Mo(CO)6* → Mo(CO)5* + CO* on NH/Mo(110) (NH precoverage = 4.6 nm⁻²), cell cross-section 1.75 nm^2
functional: r²SCAN+rVV10//rev-vdW-DF2
remark: the same calculation in rev-vdW-DF2 missed its lab check on clean surfaces' barriers; no saddle, as the path falls straight to the products
energy of the proposed path's top above the adsorbed reactant: 0.14 eV
energy of the proposed path's top relative to the gas-phase reactant: -4.84 eV

RhCl$_2$* → RhCl* + Cl* on Rh(111) already carrying 9.9 × 10¹⁴ O adatoms/cm², cell cross-section 1.01 nm^2
functional: RPBE//rev-vdW-DF2
remark: the layer rearranges into a higher form than its reference, and a lower one may exist; the barrier may be too high, as the path starts above the reactants' lowest state; the search may have missed a lower arrangement of the layer; no saddle, and the path may rise further; the top lies below the separated reactants or products
energy of the proposed path's top above the adsorbed reactant: 0.37 eV
energy of the proposed path's top above the separately adsorbed products: -0.01 eV

the reaction RuCl* → Ru* + Cl* on Ru(0001) precovered with 11.8 O per nm², 1.02 nm² cell
functional: rev-vdW-DF2
remark: this method missed its lab check on clean surfaces' barriers; the layer rearranges into a higher form than its reference, and a lower one may exist; no saddle, and the path may rise further; the top lies below the separated reactants or products
energy of the proposed path's top above the adsorbed reactant: 0.49 eV
energy of the proposed path's top above the separately adsorbed products: -0.05 eV

reaction Al(C2H5)2(Cp)* → Al(C2H5)2* + (Cp)* on Al/Co-terminated CoAl(110)
functional: rev-vdW-DF2
remark: this method missed its lab check; the program warned about an electronic state; no saddle was found on the path
energy of the proposed path's top above the adsorbed reactant: 0.53 eV
energy of the proposed path's top relative to the gas-phase reactant: -2.54 eV

the reaction SiHCH3* → SiCH3* + H* on Si-terminated hexagonal MoSi2(10-11)
functional: optB88-vdW//rev-vdW-DF2
remark: the same calculation in rev-vdW-DF2 missed its lab check; no saddle was found on the path
energy of the proposed path's top above the adsorbed reactant: 0.02 eV

decomposition of adsorbed TaF$_5$ to adsorbed TaF$_4$ and adsorbed F on the nitrogen-terminated (10$\bar{1}$1) face of ε-TaN
functional: r²SCAN+rVV10//rev-vdW-DF2
remark: the same calculation in rev-vdW-DF2 missed its lab check; no saddle was found on the path
energy of the proposed path's top above the adsorbed reactant: 0.14 eV
energy of the proposed path's top relative to the gas-phase reactant: -3.78 eV